DFT results

Compound & Case & Theory & Remark & Principal ²⁵Mg hyperfine value (smallest in size) [MHz] & Principal ²⁵Mg hyperfine value (middle in size) [MHz] & Principal ²⁵Mg hyperfine value (largest in size) [MHz] \\
\hline
rock-salt magnesium oxide & (Na$_{\mathrm{Mg}}$–Li$_{\mathrm{Mg}}$) defect complex, charge 0, spin 1, about C2v symmetry, nucleus: Mg with 6 O at 2.07 to 2.15 Å, 2.15 Å from the atom with the most spin, mean of 4 alike & HSE06 & HSE06, which gave the structure, may spread the hole too far; the isotropic part lacks core polarization & 0.92 & 1.19 & 1.27 \\